First-principles data

Zr in solid solution in Al₃Ti (space group I4/mmm) (rich limits set by the pure elements or spontaneous vacancies, ignoring other compounds) was studied in r²SCAN (remark: this method missed its lab check; this route is in doubt), where its equilibrium activation energy Q for diffusion via Al vacancies in the Ti-rich limit, measured from its lowest-energy site equals 3.05 eV and its equilibrium activation energy for diffusion by the Al vacancy mechanism, relative to its most stable site (Al-rich limit) equals 5.96 eV.
Within PBEsol on r²SCAN geometries, Cr in solid solution in Al₂Cu (space group I4/mcm) (rich limits set by the pure elements or spontaneous vacancies, ignoring other compounds) (remark: the same calculation in r2SCAN missed its lab check; this route is in doubt) is found to have an equilibrium activation energy Q for diffusion via Al vacancies in the Cu-rich limit, measured from its lowest-energy site of 1.88 eV and an equilibrium activation energy for diffusion by the Al vacancy mechanism, relative to its most stable site (Al-rich limit) of 2.69 eV.